DFT results

Q: What does r2SCAN give for Ge₂Ni₆P (space group P6̄2m, no. 189)?
A: The electric field gradient (EFG) V_zz at germanium nuclei is 7.55 ×10²¹ V/m², the asymmetry parameter η of the Ge EFG tensor is 0.00, the Ge quadrupolar coupling constant C_Q (absolute value) is 35.8 MHz, the highest NQR transition frequency for Ge is 5.97 MHz, the electric field gradient (EFG) V_zz at phosphorus nuclei is -1.64 ×10²¹ V/m² and the asymmetry parameter η of the P EFG tensor is 0.00.

Task: estimate the r2SCAN result for ScCoZn2 (space group Cmcm).
Answer: electric field gradient (EFG) V_zz at scandium nuclei 2.82 ×10²¹ V/m², asymmetry parameter η of the Sc EFG tensor 0.38, Sc quadrupolar coupling constant C_Q (absolute value) 15.0 MHz, highest NQR transition frequency for Sc 3.17 MHz, electric field gradient (EFG) V_zz at cobalt nuclei -3.41 ×10²¹ V/m² and asymmetry parameter η of the Co EFG tensor 0.26

Q: What does r2SCAN give for AsCrLaO (space group P4/nmm, no. 129)?
A: The electric field gradient (EFG) V_zz at oxygen nuclei is 0.86 ×10²¹ V/m², the asymmetry parameter η of the O EFG tensor is 0.00, the O quadrupolar coupling constant C_Q (absolute value) is 0.535 MHz and the highest NQR transition frequency for O is 0.160 MHz.

Task: estimate the r2SCAN result for F₆LiScSr (space group P3̄1c, no. 163).
Answer: electric field gradient (EFG) V_zz at lithium nuclei -0.045 ×10²¹ V/m², asymmetry parameter η of the Li EFG tensor 0.00, Li quadrupolar coupling constant C_Q (absolute value) 0.044 MHz, highest NQR transition frequency for Li 0.022 MHz, electric field gradient (EFG) V_zz at strontium nuclei -2.86 ×10²¹ V/m² and asymmetry parameter η of the Sr EFG tensor 0.00

Task: estimate the r2SCAN result for Mg₂Pd₉Ti (space group P4/mmm, no. 123).
Answer: electric field gradient (EFG) V_zz at magnesium nuclei 0.18 ×10²¹ V/m², asymmetry parameter η of the Mg EFG tensor 0.00, Mg quadrupolar coupling constant C_Q (absolute value) 0.852 MHz, highest NQR transition frequency for Mg 0.256 MHz, electric field gradient (EFG) V_zz at titanium nuclei -0.35 ×10²¹ V/m² and asymmetry parameter η of the Ti EFG tensor 0.00

Q: What does r2SCAN+rVV10 give for Na(CH₄ON₂)Cl·H₂O (space group C2, no. 5)?
A: The electric field gradient (EFG) V_zz at chlorine nuclei is 0.68 ×10²¹ V/m², the asymmetry parameter η of the Cl EFG tensor is 0.82, the Cl quadrupolar coupling constant C_Q (absolute value) is 1.34 MHz and the highest NQR transition frequency for Cl is 0.740 MHz.

Task: estimate the r2SCAN result for AuInY (space group P6̄2m, no. 189).
Answer: electric field gradient (EFG) V_zz at yttrium nuclei -3.45 ×10²¹ V/m², asymmetry parameter η of the Y EFG tensor 0.70, electric field gradient (EFG) V_zz at indium nuclei -6.61 ×10²¹ V/m², asymmetry parameter η of the In EFG tensor 0.45, In quadrupolar coupling constant C_Q (absolute value) 123 MHz and highest NQR transition frequency for In 20.2 MHz

Task: estimate the r2SCAN result for Ag5Zn6Ga (space group Immm).
Answer: electric field gradient (EFG) V_zz at gallium nuclei -1.73 ×10²¹ V/m², asymmetry parameter η of the Ga EFG tensor 0.67, Ga quadrupolar coupling constant C_Q (absolute value) 7.17 MHz and highest NQR transition frequency for Ga 3.84 MHz

Q: What does r2SCAN give for Ba₄In₂N (space group I4₁/amd, no. 141)?
A: The electric field gradient (EFG) V_zz at indium nuclei is -5.92 ×10²¹ V/m², the asymmetry parameter η of the In EFG tensor is 0.53, the In quadrupolar coupling constant C_Q (absolute value) is 111 MHz, the highest NQR transition frequency for In is 18.0 MHz, the electric field gradient (EFG) V_zz at nitrogen nuclei is -0.81 ×10²¹ V/m² and the asymmetry parameter η of the N EFG tensor is 0.00.

Task: estimate the r2SCAN+rVV10 result for CsC₆HO₄Cl₂·2H₂O (space group P2₁/c, no. 14).
Answer: electric field gradient (EFG) V_zz at cesium nuclei 4.81 ×10²¹ V/m², asymmetry parameter η of the Cs EFG tensor 0.57, Cs quadrupolar coupling constant C_Q (absolute value) 0.399 MHz and highest NQR transition frequency for Cs 0.083 MHz

Task: estimate the r2SCAN+rVV10 result for tetragonal Br₅CsPb₂ (space group I4/mcm, no. 140).
Answer: electric field gradient (EFG) V_zz at cesium nuclei 0.128 ×10²¹ V/m², asymmetry parameter η of the Cs EFG tensor 0.00, Cs quadrupolar coupling constant C_Q (absolute value) 0.011 MHz, highest NQR transition frequency for Cs 0.002 MHz, electric field gradient (EFG) V_zz at lead nuclei 14.6 ×10²¹ V/m² and asymmetry parameter η of the Pb EFG tensor 0.73

Task: estimate the r2SCAN result for B₂Rh₂Sc (space group I4/mmm, no. 139).
Answer: electric field gradient (EFG) V_zz at boron nuclei -0.35 ×10²¹ V/m², asymmetry parameter η of the B EFG tensor 0.00, B quadrupolar coupling constant C_Q (absolute value) 0.347 MHz and highest NQR transition frequency for B 0.174 MHz

Q: What does r2SCAN give for MgRh2Zn3 (space group P21/m)?
A: The electric field gradient (EFG) V_zz at magnesium nuclei is 1.92 ×10²¹ V/m², the asymmetry parameter η of the Mg EFG tensor is 0.15, the Mg quadrupolar coupling constant C_Q (absolute value) is 9.24 MHz and the highest NQR transition frequency for Mg is 2.76 MHz.

Task: estimate the r2SCAN result for Ga₃Ni₂Y (space group Cmcm, no. 63).
Answer: electric field gradient (EFG) V_zz at yttrium nuclei -4.52 ×10²¹ V/m², asymmetry parameter η of the Y EFG tensor 0.12, electric field gradient (EFG) V_zz at nickel nuclei -1.43 ×10²¹ V/m², asymmetry parameter η of the Ni EFG tensor 0.23, Ni quadrupolar coupling constant C_Q (absolute value) 5.59 MHz and highest NQR transition frequency for Ni 2.82 MHz

Q: What does r2SCAN+rVV10 give for C7H8AgN5O3 (space group P-1)?
A: The electric field gradient (EFG) V_zz at silver nuclei is -16.9 ×10²¹ V/m² and the asymmetry parameter η of the Ag EFG tensor is 0.57.

Q: What does r2SCAN give for La5Ge2Sb (space group I4/mcm)?
A: The electric field gradient (EFG) V_zz at germanium nuclei is -5.30 ×10²¹ V/m², the asymmetry parameter η of the Ge EFG tensor is 0.66, the Ge quadrupolar coupling constant C_Q (absolute value) is 25.1 MHz, the highest NQR transition frequency for Ge is 4.03 MHz, the electric field gradient (EFG) V_zz at antimony nuclei is 0.71 ×10²¹ V/m² and the asymmetry parameter η of the Sb EFG tensor is 0.00.